crystal & space group & functional & result \\
\hline
Cu8Au3 & #12 & r2SCAN & Im ε_inter at ħω = 3 eV 7.4; Im ε_inter at ħω = 5 eV 5.2 \\
Nd2Zn17 & #166 & r2SCAN & Im ε_inter at ħω = 0.5 eV 78; Im ε_inter at ħω = 0.75 eV 58; Im ε_inter at ħω = 1 eV 44; Im ε_inter at ħω = 1.25 eV 33; Im ε_inter at ħω = 1.5 eV 30; Im ε_inter at ħω = 2 eV 30 \\
Hf2Ta3Ir & #194 & r2SCAN & Im ε_inter at ħω = 0.5 eV 48; Im ε_inter at ħω = 0.75 eV 38; Im ε_inter at ħω = 1 eV 43; Im ε_inter at ħω = 1.25 eV 41; Im ε_inter at ħω = 1.5 eV 33; Im ε_inter at ħω = 2 eV 31 \\
Ba3PdPt & #12 & r2SCAN & Im ε_inter at ħω = 0.5 eV 34; Im ε_inter at ħω = 0.75 eV 22; Im ε_inter at ħω = 1 eV 19; Im ε_inter at ħω = 1.25 eV 14; Im ε_inter at ħω = 1.5 eV 11; Im ε_inter at ħω = 2 eV 9.1 \\
CaPd2P & #63 & r2SCAN & Im ε_inter at ħω = 3 eV 7.8; Im ε_inter at ħω = 5 eV 5.8 \\
Ti2FeAl & #123 & r2SCAN & Im ε_inter at ħω = 0.5 eV 41; Im ε_inter at ħω = 0.75 eV 38; Im ε_inter at ħω = 1 eV 34; Im ε_inter at ħω = 1.25 eV 27; Im ε_inter at ħω = 1.5 eV 23; Im ε_inter at ħω = 2 eV 23 \\
Ca2Pd5InGe2 & P4/mbm & r2SCAN & Im ε_inter at ħω = 0.5 eV 68; Im ε_inter at ħω = 0.75 eV 63; Im ε_inter at ħω = 1 eV 30; Im ε_inter at ħω = 1.25 eV 24; Im ε_inter at ħω = 1.5 eV 17; Im ε_inter at ħω = 2 eV 11 \\
Mg5Pd6Sb & Cmmm & r2SCAN & Im ε_inter at ħω = 3 eV 8.4; Im ε_inter at ħω = 5 eV 5.4 \\
SrLaAuSi3 & #69 & r2SCAN & Im ε_inter at ħω = 3 eV 14; Im ε_inter at ħω = 5 eV 7.8 \\
Fr2RbZnF6 & #225 & r2SCAN & Im ε_inter at ħω = 0.5 eV 0.00; Im ε_inter at ħω = 0.75 eV 0.01; Im ε_inter at ħω = 1 eV 0.66; Im ε_inter at ħω = 1.25 eV 1.0; Im ε_inter at ħω = 1.5 eV 0.41; Im ε_inter at ħω = 2 eV 0.00 \\
La3GaSn6 & #65 & r2SCAN & Im ε_inter at ħω = 0.5 eV 96; Im ε_inter at ħω = 0.75 eV 57; Im ε_inter at ħω = 1 eV 42; Im ε_inter at ħω = 1.25 eV 32; Im ε_inter at ħω = 1.5 eV 24; Im ε_inter at ħω = 2 eV 19 \\
SrPd2Bi2 & #12 & r²SCAN+rVV10 & Im ε_inter at ħω = 3 eV 8.6; Im ε_inter at ħω = 5 eV 7.3 \\
PdIn3 & #62 & r2SCAN & Im ε_inter at ħω = 0.5 eV 83; Im ε_inter at ħω = 0.75 eV 72; Im ε_inter at ħω = 1 eV 59; Im ε_inter at ħω = 1.25 eV 52; Im ε_inter at ħω = 1.5 eV 42; Im ε_inter at ħω = 2 eV 27 \\
Tb3ReB7 & #63 & r2SCAN & Im ε_inter at ħω = 3 eV 13; Im ε_inter at ħω = 5 eV 9.3 \\
NiV2S6 & #12 & r²SCAN+rVV10 & Im ε_inter at ħω = 0.5 eV 15; Im ε_inter at ħω = 0.75 eV 8.6; Im ε_inter at ħω = 1 eV 8.9; Im ε_inter at ħω = 1.25 eV 6.2; Im ε_inter at ħω = 1.5 eV 11; Im ε_inter at ħω = 2 eV 12 \\
La3ScO & #221 & r²SCAN+rVV10 & Im ε_inter at ħω = 0.5 eV 59; Im ε_inter at ħω = 0.75 eV 46; Im ε_inter at ħω = 1 eV 37; Im ε_inter at ħω = 1.25 eV 34; Im ε_inter at ħω = 1.5 eV 27; Im ε_inter at ħω = 2 eV 19 \\